DFT results

derived from HSE06, and from the study of a defect (r2SCAN+rVV10, against HSE06's band edges, with one trapped carrier's self-interaction removed) run on rhombohedral magnesium tin tungsten oxide (MgSn2WO6) (R3), In-on-Sn substitution (In_Sn) finished: ΔE between dopant acceptor level E_A and nearest band edge = 0.43 eV
derived from HSE06, and from the study of a defect (r2SCAN+rVV10, against HSE06's band edges, with one trapped carrier's self-interaction removed) run on cubic Ge(SO3)(SeO3) (P213), As-on-Se substitution (As_Se) finished: ΔE between dopant acceptor level E_A and nearest band edge = 2.34 eV
derived from HSE06, and from the study of a defect (r2SCAN, against HSE06's band edges, with one trapped carrier's self-interaction removed) run on Be2GaPN4 (I-4), Li on Be's site finished: ΔE between dopant acceptor level E_A and nearest band edge = 0.95 eV
derived from HSE06, and from the study of a defect (r2SCAN, against HSE06's band edges, with one trapped carrier's self-interaction removed) run on monoclinic cesium thallium titanium oxide (CsTlTi2O5) (Cm), Al-on-Ti substitution (Al_Ti) finished: ΔE between dopant acceptor level E_A and nearest band edge = 1.31 eV
derived from HSE06, and from the study of a defect (r2SCAN, against HSE06's band edges, with one trapped carrier's self-interaction removed) run on hexagonal actinium vanadium oxide (Ac3VO7) (P63), Sr-on-Ac substitution (Sr_Ac) finished: ΔE between dopant acceptor level E_A and nearest band edge = 1.14 eV
derived from HSE06, and from the study of a defect (r2SCAN, against HSE06's band edges, with one trapped carrier's self-interaction removed) run on monoclinic Cs3RbTlAl3S8 (C2), Be-on-Al substitution (Be_Al) finished: ΔE between dopant acceptor level E_A and nearest band edge = 1.43 eV
derived from HSE06, and from the study of a defect (r2SCAN, against HSE06's band edges) run on orthorhombic yttrium aluminum nitride (Y2Al25N27) (Imm2), Be-on-Al substitution (Be_Al) finished: ΔE between dopant acceptor level E_A and nearest band edge = 1.26 eV
derived from HSE06, and from the study of a defect (r2SCAN, against HSE06's band edges, with one trapped carrier's self-interaction removed) run on rhombohedral ZnAlON (R32), Be-on-Al substitution (Be_Al) finished: ΔE between dopant acceptor level E_A and nearest band edge = 1.19 eV
derived from HSE06 and from a hydrogen-like model (on r2SCAN's band mass) run on orthorhombic ZnAlNS (Pca21), Be-on-Al substitution (Be_Al) finished: ΔE between dopant acceptor level E_A and nearest band edge = 0.12 eV
derived from HSE06, and from the study of a defect (r2SCAN+rVV10, against HSE06's band edges) run on BaLaH2OF (P4/nmm), K on Ba's site finished: ΔE between dopant acceptor level E_A and nearest band edge = 1.66 eV
derived from HSE06, and from the study of a defect (r2SCAN, against HSE06's band edges, with one trapped carrier's self-interaction removed) run on orthorhombic gallium aluminum nitride (GaAlN2) (Pmc21), Be-on-Al substitution (Be_Al) finished: ΔE between dopant acceptor level E_A and nearest band edge = 0.94 eV
derived from HSE06, and from the study of a defect (r2SCAN+rVV10, against HSE06's band edges) run on monoclinic CsRbSiTe3 (C2/m), B-on-Si substitution (B_Si) finished: ΔE between dopant acceptor level E_A and nearest band edge = 0.79 eV